Simulation summary

## free-standing monolayer h-BN with one H-functionalized pore (six-atom ring vacancy, one H at each of the 6 rim sites) and a single H$_{2}$O molecule on the sheet, at the transition state for passing through
HSE06-D3(BJ) on r²SCAN+rVV10 geometries results
calculated gap between the filled and empty levels at Γ (in a periodic sheet of 72 atoms): 5.46 eV